Q: What does DFT-r2SCAN give for the 99Ru Mössbauer spectrum of VCoRu2 (P4/mmm)?
A: The isomeric shift of ruthenium referred to Ru metal is 0.11 mm/s.

Task: estimate the DFT-r2SCAN result for rhombohedral chromium(III) sulfide (R3̄, #148).
Answer: C15 -5.7 GPa

Q: What does DFT-r2SCAN give for rhombohedral MgAuZnGa (R3m, #160)?
A: The (ρλ)_max (worst transport axis) is 16.3 ×10⁻¹⁶ Ω m².

Q: What does DFT-r2SCAN give for tetragonal Sc₂MgInN (P4/mmm, #123)?
A: The size of the Mg NMR quadrupolar coupling C_Q is 10.9 MHz, the highest NQR transition frequency for Mg is 3.27 MHz, the electric field gradient V_zz at In is -1.33 ×10²¹ V/m², the EFG asymmetry parameter η at the In site is 0.00, the size of the In NMR quadrupolar coupling C_Q is 24.9 MHz and the highest NQR transition frequency for In is 4.14 MHz.